DFT results

Formula  Symmetry  Functional  Total magnetic moment per atom [μ_B/atom]
cubic cuprous bromide  Fm$\bar{3}$m  hybrid DFT (HSE06)  0.00